Simulation summary

r²SCAN predicts that Ca3Pd3Al [Cmcm] has an E_f of -0.74 eV/atom.
r²SCAN+rVV10 gives Al1 Ca2 Mg3 [R-3m, #166] an E_f of -0.16 eV/atom.
r²SCAN predicts that Ba1 Ge2 Ru2 [I4/mmm, #139] has an E_f of -0.51 eV/atom.
GGA-PBEsol gives NbPt3 [Pmmn] an E_f of -0.69 eV/atom.
r²SCAN predicts that Al12 Ca1 O19 [P63/mmc, #194] has an E_f of -3.31 eV/atom. Measurements on it find a formation enthalpy of -10700 kJ/mol (hibonite, 298 K).
r²SCAN predicts that Fe2CoGa [F-43m] has an E_f of -0.12 eV/atom.
r²SCAN predicts that Pd2Cu3 [R-3m] has an E_f of -0.06 eV/atom.
r²SCAN gives Ca1 Pd1 Zn1 [Pnma, #62] an E_f of -0.64 eV/atom.
r²SCAN gives Ag1 Au1 Pd2 [R3m, #160] an E_f of -0.05 eV/atom.
r²SCAN predicts that C1 Ta1 V2 [P4/nmm, #129] has an E_f of -0.42 eV/atom.
r²SCAN predicts that Ba12 O19 V4 [P4/m, #83] has an E_f of -2.87 eV/atom.
r²SCAN+rVV10 gives Ge1 Rh1 Te1 [Pbca, #61] an E_f of -0.54 eV/atom.
r²SCAN+rVV10 predicts that Cd1 S3 Zn2 [Cc, #9] has an E_f of -0.90 eV/atom.
r²SCAN+rVV10 predicts that Ag2 Al2 Se1 Te3 [C2, #5] has an E_f of -0.47 eV/atom.
r²SCAN+rVV10 gives Cl5 Cs2 In1 [Pnma, #62] an E_f of -2.00 eV/atom.
HSE predicts that Hg2Nb2O7 [Fd-3m] has an E_f of -1.86 eV/atom.
r²SCAN+rVV10 predicts that stibnite Sb2S3 has an E_f of -0.32 eV/atom. In experiments on it, the formation enthalpy is -36 kcal/mol (298 K).
r²SCAN gives Al2 Ca1 O7 Sb2 [R32, #155] an E_f of -2.51 eV/atom.
r²SCANh gives Cu1 K1 Se1 [P63/mmc, #194] an E_f of -0.87 eV/atom.
r²SCAN predicts that S8 Ti5 [C2/m, #12] has an E_f of -1.61 eV/atom.
r²SCAN+D4 predicts that Ge1 Se1 [Cmcm, #63] has an E_f of -0.22 eV/atom. In experiments on Ge1 Se1 (Pnma), the formation enthalpy is -0.26066 eV/atom (298.15 K).
r²SCANh predicts that Ca7SnSi8Te8O48 [P312] has an E_f of -2.23 eV/atom.
r²SCAN gives hexacelsian (BaAl2Si2O8) [P-3, #147] an E_f of -3.27 eV/atom. Experimentally, BaAl2Si2O8 (phase not stated) has a formation enthalpy of -4222.1 kJ/mol (298 K).
r²SCAN predicts that PuNi3-type NdIr3 has an E_f of -0.58 eV/atom.